When indium-site yttrium in zinc indium gallium oxide (ZnInGaO4) (space group R3m) (growth conditions chosen to minimise the dopant's formation energy, chemical potentials of -8.16 eV (Y) and -2.98 eV (In) referenced to the elements) is calculated with r2SCAN with HSE06 band edges (remark: not checked against measurements), the formation energy at the VBM for charge state 0 is 0.51 eV and the ΔH_f (E_F = E_VBM + E_g/2) is 0.51 eV.